K2PdO3 in P6_3/mcm
functional: r²SCAN
ΔE(VB1–VB2): 0.00 eV

KBe2InF8 in C2/m
functional: r²SCAN
ΔE(VB1–VB2): 0.01 eV

CsLiPr2S4 in Cmcm
functional: r²SCAN+rVV10
ΔE(VB1–VB2): 0.00 eV

K2BaNb2O7 in I4/mmm
functional: r²SCAN
ΔE(VB1–VB2): 0.00 eV

HgBeS2 in Pna21
functional: r²SCAN
ΔE(VB1–VB2): 0.00 eV

LiBi3O4I2 in Amm2
functional: r²SCAN
ΔE(VB1–VB2): 0.17 eV

Cs2LuP2S7 in C2
functional: r²SCAN+rVV10
ΔE(VB1–VB2): 0.01 eV

CsBe2SbBr8 in R-3
functional: r²SCAN+rVV10
ΔE(VB1–VB2): 0.04 eV

CsErHgS3 in Cmcm
functional: r²SCAN+rVV10
ΔE(VB1–VB2): 0.05 eV

RaLaCuS3 in Cmcm
functional: r²SCAN+rVV10
ΔE(VB1–VB2): 0.00 eV

Rb2BeHfSe4 in Fddd
functional: r²SCAN+rVV10
ΔE(VB1–VB2): 0.00 eV

Ba3Sb2 in P-3m1
functional: r²SCAN+rVV10
ΔE(VB1–VB2): 0.95 eV

CsIn5S8 in C2/m
functional: r²SCAN
ΔE(VB1–VB2): 0.03 eV

CsHI in Immm
functional: r²SCAN+rVV10
ΔE(VB1–VB2): 0.00 eV

RbKNa2Te2 in P4mm
functional: r²SCAN+rVV10
ΔE(VB1–VB2): 0.00 eV

Pt5In2S6 in P2_1/c
functional: r²SCAN
ΔE(VB1–VB2): 0.73 eV